Calculations on the reaction O-H* + InMe3 → O-InMe2* + CH4 (first ligand exchange) on hydroxylated α-Al2O3(0001), with 5.1 terminal OH and 5.1 bridging OH per nm² (1.37 nm² cell) with RPBE//r2SCAN+rVV10 (remark: r2SCAN+rVV10 missed its lab check on barriers; includes a rearrangement after desorption) yield a maximum rise in energy from any state to a later one on the full reaction and desorption profile of 0.86 eV.
With rev-vdW-DF2, we obtain for CH₃CH₂CH₂* → CH₃CHCH₂* + H* on Si/Ti-terminated Ti₅Si₃(0001) (remark: not checked against measurements; the program warned about an electronic state) a ΔE_rxn (species adsorbed separately) of -0.68 eV.
Calculations on Ga₂Se₂Te monolayer, α-In₂Se₃ structure, selenium-gallium-tellurium-gallium-selenium from the bottom (relaxed from a polar start, tetrahedral metal below and octahedral metal above) with PBEsol (remark: not checked against measurements; the polar form is unstable; another form is lower than the polar one) yield a lattice constant of 3.846 Å.
Calculations on the gas-phase abstraction Cu(dmap)2 + CH₃ → Cu(CH₃N(CH₃)CHCH(CH₃)O)(dmap) + CH₄ (dmap: 1-dimethylamino-2-propoxide) with ωB97M-V//ωB97X-D3(BJ) (remark: this method missed its lab check on activation energies) yield a 298 K activation enthalpy for the singlet channel measured from the separated-reactant asymptote of 150.9 kJ mol⁻¹.